Computed values

PBEsol run on ZnHg3Cd2Te6 (space group P3m1, trigonal), neutral Cd-on-Hg antisite (site 2 of 3), 36 atoms per supercell, pure elements as reference (remark: doubtful) finished: ΔEf = -0.43 eV
PBE run on ordered In0.25Ga0.75As (space group Amm2, orthorhombic), neutral Ga vacancy (site 2 of 2), 32 atoms per supercell, pure elements as reference finished: ΔEf = 3.16 eV
PET-MAD-S 1.6 (machine-learned potential) run on In2GaSb3 (space group P3m1), neutral In-on-Ga antisite, 24-atom cell, from the pure elements finished: ΔEf = -0.10 eV
r²SCAN run on SnTiGe2O8 (space group Cmmm, orthorhombic), neutral Sn-on-Ge antisite, 24 atoms per supercell, pure elements as reference (remark: doubtful: it includes the strain energy of another functional's geometry) finished: ΔEf = -0.06 eV
MACE-MPA-0 (machine-learned potential) run on ordered In0.75Ga0.25As0.5Sb0.5 (space group R3m, rhombohedral), neutral As-on-In antisite (next to 3 As and 1 Sb), 32 atoms per supercell, pure elements as reference finished: ΔEf = 1.27 eV
PBE+D3 run on Al5GaSb6 (space group P3m1, trigonal), neutral interstitial Sb, 36 atoms per supercell, pure elements as reference (remark: doubtful: it includes the strain energy of another functional's geometry) finished: ΔEf = 3.31 eV
PET-MAD-S 1.6 (machine-learned potential) run on ordered Ta0.5Nb0.5N (space group Pm, monoclinic), neutral N vacancy (next to 5 Ta), 24 atoms per supercell, pure elements as reference finished: ΔEf = 2.83 eV
RPBE run on ordered Al0.5Ga0.5BP2 (space group P3m1, trigonal), neutral Ga-on-B antisite (site 2 of 2), 32 atoms per supercell, pure elements as reference (remark: doubtful: it includes the strain energy of another functional's geometry) finished: ΔEf = 0.16 eV